r²SCAN run on rhombohedral GaRu4Nb3 (R-3m) finished: nearest-neighbour Nb–Ru distance = 2.67 Å, nearest-neighbour Ru–Ga distance = 2.67 Å
r²SCAN run on orthorhombic GaZn2PdSr (Imm2) finished: calculated bandgap energy = 0.00 eV
r2SCAN shifted to the HSE06 gap run on Ba2La(CO3)3F (P21/m) finished: refractive index extrapolated to infinite wavelength = 1.67, clamped-ion dielectric permittivity ε(∞) = 2.80, real refractive index (589 nm) = 1.69, birefringence in the long-wavelength limit = 0.139, birefringence at 589 nm = 0.145, V-number = 72
r²SCAN run on L10 CdPt finished: mean imaginary dielectric constant ε₂ due to interband transitions at wavelengths of 800 to 2500 nm = 11
r2SCAN+rVV10 run on monoclinic Sn4AsTeSe2 (P2/m) finished: tin 5s density of states at the Fermi energy per eV per tin atom = 0.15, tin 5p density of states at the Fermi energy per eV per tin atom = 0.17, arsenic 4s density of states at the Fermi energy per eV per arsenic atom = 0.021, arsenic 4p density of states at the Fermi energy per eV per arsenic atom = 0.43, tellurium 5s density of states at the Fermi energy per eV per tellurium atom = 0.013, tellurium 5p density of states at the Fermi energy per eV per tellurium atom = 0.21
r²SCAN run on FeIrGa (P-62m) finished: saturation magnetization = 0.95 T, spin polarization of the density of states at the Fermi level = -23 %
r²SCAN run on trigonal WTiP2 (P-3m1) finished: electron occupation of the 3d subshell per titanium atom = 3.1, EF-referenced center of mass of the occupied Ti 3d partial DOS = -2.23 eV, electron occupation of the 5d subshell per tungsten atom = 5.2, EF-referenced center of mass of the occupied W 5d partial DOS = -3.43 eV, electron occupation of the 3p subshell per phosphorus atom = 3.6, EF-referenced center of mass of the occupied P 3p partial DOS = -4.37 eV
r²SCAN run on cubic GaCo7 (Fm-3m) finished: total magnetic moment per atom = 1.49 μB/atom